Computed values

formula & symmetry & case & method & remark & result \\
\hline
orthorhombic VPd$_{2}$ & Immm & -2.4% uniaxial deformation along [001] & r²SCAN & - & distance from vanadium to the furthest atom in its first coordination sphere 2.714 Å; ⟨ε$_{⊥}$⟩ 0.828 % \\
YVOSe2 & C2/m & at 10 GPa & r²SCAN & - & distance from vanadium to the furthest atom in its first coordination sphere 2.491 Å; volumetric change -8.642 % \\
monoclinic Ca$_{2}$VAsO$_{7}$ & Cm & -0.5% uniaxial deformation along [100] & r²SCAN & - & distance from vanadium to the furthest atom in its first coordination sphere 1.779 Å; ⟨ε$_{⊥}$⟩ 0.179 % \\
orthorhombic VRuPtAu & Pmmm & - & r²SCAN & doubtful & distance from vanadium to the furthest atom in its first coordination sphere 2.799 Å \\
orthorhombic Ta$_{2}$NbV$_{3}$Mn$_{6}$ & Cmmm & - & r²SCAN & - & distance from vanadium to the furthest atom in its first coordination sphere 2.520 Å \\
Ag2VPO6 & C2/m & -1% biaxial strain in the (010) plane & r²SCAN & - & distance from vanadium to the furthest atom in its first coordination sphere 1.691 Å; perpendicular strain ε$_{⊥}$ along the (010) normal 0.485 % \\